{"compound": "clean α-Al2O3(0001)", "system": "surface Al atom (bonded to 6 O, and to Si of the adsorbate; 1.2 Å below the adsorbate-free surface's top heavy atom) beside reacted SiBr4 (split into Br3Si (on Al and O) and Br (on Al)), surface coverage 0.73 nm⁻²", "method": "HSE06 ΔSCF on r²SCAN+rVV10 geometries", "remark": "its lab check passed, but had no case like this; other products may be lower", "core-level Al 2p3/2 binding-energy shift (relative to the substrate's own line) [eV]": 0.48}
{"compound": "NH2/H-terminated AlN(10-10) (one NH2 on each top-layer Al, one H on each top-layer N)", "system": "Al atom (in C3H9AlNO; bonded to O and N, and to 2 N of the surface) of the adsorbed product of the step N-AlMe(OiPr)* + NH3 → N-Al(NH2)(OiPr)* + CH4 (earlier: AlMe2(OiPr) monomer binds at N-H and loses Me as CH4), surface coverage 1.08 nm⁻²", "method": "HSE06 ΔSCF on r²SCAN+rVV10 geometries", "remark": "not checked against measurements; the product may have lower forms", "core-level Al 2p3/2 binding-energy shift (relative to Al bonded to O and 2 C in gaseous AlMe2(OiPr)) [eV]": -1.77}
{"compound": "bare RuAl(110) surface", "system": "surface Al atom (bonded to 6 Ru and 4 Al, and to Al of the adsorbate; 0.1 Å below the adsorbate-free surface's top heavy atom) beside intact adsorbed AlMe3, surface coverage 1.00 nm⁻²", "method": "PBEsol ΔSCF on r²SCAN+rVV10 geometries", "remark": "its lab check passed, but had no case like this", "core-level Al 2p3/2 binding-energy shift (relative to the substrate's own line) [eV]": 0.15}
{"compound": "α-quartz SiO2(0001) with 9.7 geminal silanols per nm²", "system": "Al atom (bonded to 3 C, and to O of the surface) of intact adsorbed AlMe3, coverage 0.70 per nm²", "method": "HSE06 ΔSCF on r²SCAN+rVV10 geometries", "remark": "not checked against measurements", "core-level Al 2p3/2 binding-energy shift (relative to Al bonded to 3 C in gaseous AlMe3) [eV]": -1.46}
{"compound": "bare NiAl(110) surface", "system": "surface Al atom (bonded to 6 Ni and 4 Al, and to O of the adsorbate; level with the adsorbate-free surface's top heavy atom) beside intact adsorbed hexafluoroacetylacetone (enol), surface coverage 1.08 nm⁻²", "method": "PBEsol ΔSCF on r²SCAN+rVV10 geometries", "remark": "its lab check passed, but had no case like this", "core-level Al 2p3/2 binding-energy shift (relative to the substrate's own line) [eV]": 0.39}
{"compound": "bare (111)-oriented aluminum surface", "system": "Al atom (bonded to 3 Cl, and to Al of the surface) of intact adsorbed AlCl3, surface coverage 0.91 nm⁻²", "method": "r²SCAN ΔSCF on r²SCAN+rVV10 geometries", "remark": "not checked against measurements", "core-level Al 2p3/2 binding-energy shift (relative to Al bonded to 3 Cl in gaseous AlCl3, after adding the adsorbate-free surface's work function) [eV]": -4.55, "initial-state part of the Al 2p3/2 shift (relative to Al bonded to 3 Cl in gaseous AlCl3, after adding the adsorbate-free surface's work function) [eV]": -1.37, "final-state (screening) part of the Al 2p3/2 shift (relative to Al bonded to 3 Cl in gaseous AlCl3, after adding the adsorbate-free surface's work function) [eV]": -3.18}
{"compound": "hydroxylated (-111) surface of monoclinic HfO2 with 2.3 terminal and 2.3 bridging OH groups per nm²", "system": "Al atom (bonded to 2 C and Cl, and to O of the surface) of intact adsorbed AlMe2Cl, surface coverage 0.76 nm⁻²", "method": "PBEsol ΔSCF on r²SCAN+rVV10 geometries", "remark": "not checked against measurements", "core-level Al 2p3/2 binding-energy shift (relative to Al bonded to 2 C and Cl in gaseous AlMe2Cl) [eV]": -2.37}
{"compound": "clean β-Si3N4(0001) surface", "system": "Al atom (bonded to 3 N of the surface) of reacted AlMe2Cl (split into Al (on N), 2 × CH3 (on Si) and Cl (on Si)), surface coverage 0.67 nm⁻²", "method": "HSE06 ΔSCF on r²SCAN+rVV10 geometries", "remark": "not checked against measurements; the surface is metastable, as it has a lower form; other products may be lower", "core-level Al 2p3/2 binding-energy shift (relative to Al bonded to 2 C and Cl in gaseous AlMe2Cl) [eV]": -0.05}
{"compound": "gaseous triethylaluminium (AlEt3)", "system": "Al atom (bonded to 3 C), isolated, in vacuum", "method": "r²SCAN ΔSCF on r²SCAN+rVV10 geometries", "remark": "its lab check passed, but lacked some of these elements", "core-level Al 2p3/2 binding-energy shift (relative to Al bonded to 3 Cl in gaseous AlCl3) [eV]": -3.73, "initial-state part of the Al 2p3/2 shift (relative to Al bonded to 3 Cl in gaseous AlCl3) [eV]": -3.57, "final-state (screening) part of the Al 2p3/2 shift (relative to Al bonded to 3 Cl in gaseous AlCl3) [eV]": -0.16}